First-principles data

amorphous gallium zinc oxide (1:5 Ga:Zn) with one O replaced by F, E<sub>F</sub> at the conduction band edge, referenced to half the total energies of F<sub>2</sub> and O<sub>2</sub> by r²SCAN (remark: a learned potential made the glass; not checked against measurements) → std. dev. of formation energy over sites, q = +1 0.31 eV
interstitial H in amorphous In-Ga-Zn oxide (In:Ga:Zn = 4:2:3), Fermi level at the conduction band minimum, against ½H2 by r²SCAN (remark: a learned potential made the glass; not checked against measurements) → std. dev. of formation energy over sites, q = +1 0.17 eV, site-to-site standard deviation of the defect formation energy (q = -1, hydride only for q = -1) 0.42 eV
a-In-Zn-O (In:Zn = 1:1) containing an O_i defect, Fermi level at the conduction band edge, relative to ½O<sub>2</sub> by HISS (remark: a learned potential made the glass; not checked against measurements, and a related check on crystals missed) → std. dev. of formation energy over sites, q = 0 0.19 eV, std. dev. of formation energy over sites, q = -2 0.28 eV
amorphous indium zinc oxide (1:2 In:Zn) with one O replaced by Cl, E<sub>F</sub> at the conduction band edge, referenced to half the total energies of Cl<sub>2</sub> and O<sub>2</sub> by HSE06 (relaxed in HSE06) (remark: a learned potential made the glass; not checked against measurements; some of its traps are shallow in r2SCAN, and may ionise in a larger cell) → std. dev. of formation energy over sites, q = -1 0.93 eV
oxygen vacancy in low-density amorphous InGaZnO<sub>4</sub> (5.53 g/cm³), Fermi level at the conduction band edge, relative to ½O<sub>2</sub> by r²SCAN (remark: a learned potential made the glass; not checked against measurements) → std. dev. of formation energy over sites, q = +2 0.60 eV
substitutional Cl at the O site in a-InGaZnO with In:Ga:Zn = 2:3:1, E<sub>F</sub> at the conduction band edge, referenced to half the total energies of Cl<sub>2</sub> and O<sub>2</sub> by HISS (remark: a learned potential made the glass; not checked against measurements) → std. dev. of formation energy over sites, q = +1 0.41 eV
a-In-Ga-O (In:Ga = 1:5) containing an Cl_i defect, Fermi level at the conduction band edge, relative to ½Cl<sub>2</sub> by HSE06 (relaxed in HSE06) (remark: a learned potential made the glass; not checked against measurements) → std. dev. of formation energy over sites, q = -1 0.39 eV
amorphous indium zinc oxide (1:5 In:Zn) with one O replaced by N, E<sub>F</sub> at the conduction band edge, referenced to half the total energies of N<sub>2</sub> and O<sub>2</sub> by DD-PBE0 (remark: a learned potential made the glass; not checked against measurements, and a related check on crystals missed) → std. dev. of formation energy over sites, q = +1 0.40 eV, std. dev. of formation energy over sites, q = -1 0.22 eV